{"formula": "Mg2Ga4Sn", "sg": "I4/mmm", "case": "(310) surface", "xc": "r2SCAN", "surface energy [J/m²]": 0.68}
{"formula": "In2Pd5Li2(110) surface", "sg": "P4/mmm", "xc": "r2SCAN", "surface energy [J/m²]": 1.14}